| formula | case | functional | remark | energy measured from that of the polar configuration [meV per 5-atom cell] |
|---|---|---|---|---|
| single-layer Ga2Se3 with an α-In2Se3-type structure | at -2% biaxial strain, in a form that is polar, but stacked as AbBaC, on the polar form's lattice | r2SCAN+rVV10 | not checked against measurements | 12.57 |
| an α-In2Se3-type monolayer of Ga2S3 | at -1% biaxial strain, in a form with sixfold metals and the middle anion moved along a lattice vector, on the polar form's lattice | r2SCAN+rVV10 | not checked against measurements | 109.86 |
| single-layer In2S3 with an α-In2Se3-type structure | at +4% biaxial strain, in a form with sixfold metals and the middle anion centred (AbCaB), on the polar form's lattice | DFT-LDA | not checked against measurements | 150.74 |
| an α-In2Se3-type monolayer of In2Se3 | in a form with sixfold metals and the middle anion centred (AbCaB), on the polar form's lattice | r2SCAN meta-GGA | not checked against measurements | 152.19 |